Within DFT-r2SCAN, Zr₂V₄Zn₃N₃ (C2/c, monoclinic) is found to have a product of resistivity and electron mean free path along the least favourable axis of 32.1 ×10⁻¹⁶ Ω m².

La2MgAg4Ga3 (P-4m2) was studied in DFT-r2SCAN, where its product of resistivity and electron mean free path along the least favourable axis equals 24.0 ×10⁻¹⁶ Ω m².

Within DFT-r2SCAN, Zr₂C (Pnma, orthorhombic) is found to have a product of resistivity and electron mean free path along the least favourable axis of 25.0 ×10⁻¹⁶ Ω m².

Sc6Co5Al (Immm) was studied in DFT-r2SCAN, where its product of resistivity and electron mean free path along the least favourable axis equals 33.3 ×10⁻¹⁶ Ω m² and its transport spin polarisation equals 72 %.

Ti₄InC₂As (P6̄m2, hexagonal) was studied in DFT-r2SCAN, where its product of resistivity and electron mean free path along the least favourable axis equals 30.9 ×10⁻¹⁶ Ω m².

SrPtGa₂ (Cmcm, orthorhombic) was studied in DFT-r2SCAN, where its product of resistivity and electron mean free path along the least favourable axis equals 21.7 ×10⁻¹⁶ Ω m².

ordered Ta₀.₅Nb₀.₅Ir (P4/mmm, tetragonal) was studied in DFT-r2SCAN, where its product of resistivity and electron mean free path along the least favourable axis equals 8.76 ×10⁻¹⁶ Ω m².

Au₅GeBi (P4/mmm, tetragonal) was studied in DFT-r2SCAN, where its product of resistivity and electron mean free path along the least favourable axis equals 16.5 ×10⁻¹⁶ Ω m².

Sc₂InSn₃ (I4₁/amd, tetragonal) was studied in DFT-r2SCAN, where its product of resistivity and electron mean free path along the least favourable axis equals 44.3 ×10⁻¹⁶ Ω m².

YAg8Zn4 (I4/mmm) was studied in DFT-r2SCAN, where its product of resistivity and electron mean free path along the least favourable axis equals 12.3 ×10⁻¹⁶ Ω m².

Within DFT-r2SCAN, ZrNbAl₂ (P4/mmm, tetragonal) is found to have a product of resistivity and electron mean free path along the least favourable axis of 11.4 ×10⁻¹⁶ Ω m².

Within DFT-r2SCAN, La₁₁Ni₄Si₆ (C2/m, monoclinic) is found to have a product of resistivity and electron mean free path along the least favourable axis of 108 ×10⁻¹⁶ Ω m².

Within DFT-r2SCAN, Y2Ni4ZnAs3 (P-4m2) is found to have a product of resistivity and electron mean free path along the least favourable axis of 20.0 ×10⁻¹⁶ Ω m².

SrRu2IrGa4 (R-3m) was studied in DFT-r2SCAN, where its product of resistivity and electron mean free path along the least favourable axis equals 203 ×10⁻¹⁶ Ω m².

Within DFT-r2SCAN, Er2NiSn6 (Cmmm) is found to have a product of resistivity and electron mean free path along the least favourable axis of 49.6 ×10⁻¹⁶ Ω m².

NiIrSi2 (Pmm2) was studied in DFT-r2SCAN, where its product of resistivity and electron mean free path along the least favourable axis equals 18.7 ×10⁻¹⁶ Ω m².

Mg₄RhSn₂ (Cmmm, orthorhombic) was studied in DFT-r2SCAN, where its product of resistivity and electron mean free path along the least favourable axis equals 28.5 ×10⁻¹⁶ Ω m².

Within DFT-r2SCAN, FeCoIr₂ (P4/mmm, tetragonal) is found to have a product of resistivity and electron mean free path along the least favourable axis of 12.1 ×10⁻¹⁶ Ω m².

FeCoP₂ (Pmn2₁, orthorhombic) was studied in DFT-r2SCAN, where its product of resistivity and electron mean free path along the least favourable axis equals 39.7 ×10⁻¹⁶ Ω m².

Within DFT-r2SCAN, Ca₃AuSi₂ (P2₁/c, monoclinic) is found to have a product of resistivity and electron mean free path along the least favourable axis of 157 ×10⁻¹⁶ Ω m².

Within DFT-r2SCAN, La5MgS8 (I-4) is found to have a product of resistivity and electron mean free path along the least favourable axis of 72.0 ×10⁻¹⁶ Ω m².

Within DFT-r2SCAN, Ca4Pd3 (R-3m) is found to have a product of resistivity and electron mean free path along the least favourable axis of 23.8 ×10⁻¹⁶ Ω m².

RhPd₂Sb₄ (C2/m, monoclinic) was studied in DFT-r2SCAN, where its product of resistivity and electron mean free path along the least favourable axis equals 28.7 ×10⁻¹⁶ Ω m².

Sr2AgZn3 (Fmmm) was studied in DFT-r2SCAN, where its product of resistivity and electron mean free path along the least favourable axis equals 17.1 ×10⁻¹⁶ Ω m².